Computed values

Crystal, Method, Remark, Electron barrier from the lower sheet into the upper [eV]
1L-hafnium disulfide/1L-palladium diselenide, r²SCAN+rVV10 with HSE06 band edges, -, -1.08
1L-magnesium bromide/1L-PtSeS, r²SCAN+rVV10 with HSE06 band edges, -, 2.46
1L-gallium telluride/1L-MoₓW₁₋ₓTe₂ (x = 0.75), r²SCAN+rVV10 with HSE06 band edges, -, 0.124
1L-cadmium chloride/1L-ZrSeS, r²SCAN+rVV10 with HSE06 band edges, -, 1.36
1L-molybdenum disulfide/1L-WSeTe, r²SCAN+rVV10 with HSE06 band edges, -, -0.917
Bi2Se3 on SnS2, r²SCAN+rVV10 with HSE06 band edges, -, -0.518
1L-MoTeS/1L-bismuth oxyiodide, r²SCAN+rVV10 with HSE06 band edges, -, 0.0449
MgPSe3 on SnSb2Te4, r²SCAN+rVV10 with HSE06 band edges, -, 0.832
1L-carbon monofluoride/1L-SiH, r²SCAN+rVV10 with HSE06 band edges, -, -1.44
1L-gallium selenide/1L-zirconium nitride bromide, r²SCAN+rVV10 with HSE06 band edges, -, 1.08
1L-lead iodide/1L-SiH, r²SCAN+rVV10 with HSE06 band edges, -, -1.59
1L-CaFI/1L-tungsten disulfide, r²SCAN+rVV10 with HSE06 band edges, -, 2.01
1L-Bi₂Te₂S/1L-gallium(II) sulfide, r²SCAN+rVV10 with HSE06 band edges, -, -1.38
1L-platinum ditelluride/1L-HfSSe, r²SCAN+rVV10 with HSE06 band edges, "unreliable, as it has next to no gap", 0.631
WSe2 on HfS2, r²SCAN+rVV10 with HSE06 band edges, -, 1.32
BiClTe on BiOBr, r²SCAN+rVV10 with HSE06 band edges, -, 0.413
1L-tin diselenide/1L-ZrSSe, r²SCAN+rVV10 with HSE06 band edges, -, -0.128
1L-hafnium diselenide/1L-MgPSe₃, r²SCAN+rVV10 with HSE06 band edges, -, -1.17
1L-MoₓW₁₋ₓS₂ (x = 0.75)/1L-MoSi₂N₄, r²SCAN+rVV10 with HSE06 band edges, -, -0.511
1L-tungsten diselenide/1L-platinum disulfide, r²SCAN+rVV10 with HSE06 band edges, -, 0.727
1L-tungsten disulfide/1L-In2Se3-oct, r²SCAN+rVV10 with HSE06 band edges, -, 1.45
BN on SnS, r²SCAN+rVV10 with HSE06 band edges, -, 1.80
HgI2 on WS2, r²SCAN+rVV10 with HSE06 band edges, -, -0.0771
TiNBr on SiH, r²SCAN+rVV10 with HSE06 band edges, "unreliable, as it has next to no gap", -2.37
1L-tin selenide/1L-PtTeS, r²SCAN+rVV10 with HSE06 band edges, "unreliable, as it has next to no gap", 1.25
1L-bismuth oxychloride/1L-molybdenum sulfide selenide, r²SCAN+rVV10 with HSE06 band edges, -, -0.299
WSeTe on MoSeS, r²SCAN+rVV10 with HSE06 band edges, -, 1.08
1L-WSTe/1L-WSeTe, r²SCAN+rVV10 with HSE06 band edges, -, 0.196
1L-lanthanum oxybromide/1L-bismuth oxybromide, r²SCAN+rVV10 with HSE06 band edges, -, 2.48
1L-BiITe/1L-MgAl₂Se₄, r²SCAN+rVV10 with HSE06 band edges, -, -1.32
1L-SiH/1L-phosphorene, r²SCAN+rVV10 with HSE06 band edges, -, 1.21
1L-PtSSe/1L-ZrSSe, r²SCAN+rVV10 with HSE06 band edges, -, 0.990